Computed values

| Compound | Symmetry | Functional | Remark | Hole mass (harmonic mean over directions) [m_e] |
|---|---|---|---|---|
| Tl2LiYI6 | Fm-3m | DFT-r2SCAN | doubtful | 0.976 |
| NaLiSe | P4_2/mmc | TPSS | - | 0.725 |